{"formula": "HfO2 + 12.5 at.% In (cation basis), orthorhombic Pbca, antipolar, with 3.12% of O sites empty to balance the dopant charge", "case": "0 GPa, Hf28In4O62 quasirandom supercell, single configuration", "xc": "r²SCAN+rVV10", "effective coordination number of indium": 6.1, "average bond distance of In to its bonded neighbors [Å]": 2.174, "effective coordination number of hafnium": 6.6, "average bond distance of Hf to its bonded neighbors [Å]": 2.125, "effective coordination number of oxygen": 3.4, "average bond distance of O to its bonded neighbors [Å]": 2.130}
{"formula": "tetragonal (P42/nmc) Hf0.5Zr0.5O2 with In on 6.25% of the cation sites and Ta on 6.25% of the cation sites", "case": "stress-free, one quasi-random Hf14Zr14In2Ta2O64 cell", "xc": "r²SCAN+rVV10", "effective coordination number of indium": 5.8, "average bond distance of In to its bonded neighbors [Å]": 2.168, "effective coordination number of hafnium": 6.4, "average bond distance of Hf to its bonded neighbors [Å]": 2.129, "effective coordination number of zirconium": 6.5, "average bond distance of Zr to its bonded neighbors [Å]": 2.148}
{"formula": "In-doped, O-deficient tetragonal HfO2 (P42/nmc) with In on 6.25% of cation sites and compensating vacancies on 1.56% of O sites", "case": "in-plane lattice fixed to the polar phase's (001) plane at -2% biaxial strain, most stable orientation of this phase, one Hf30In2O63 special quasirandom structure", "xc": "r²SCAN+rVV10", "remark": "the tetragonal cell is distorted, and is tetragonal only on average", "effective coordination number of indium": 6.2, "average bond distance of In to its bonded neighbors [Å]": 2.172, "effective coordination number of hafnium": 6.8, "average bond distance of Hf to its bonded neighbors [Å]": 2.127, "effective coordination number of oxygen": 3.5, "average bond distance of O to its bonded neighbors [Å]": 2.129}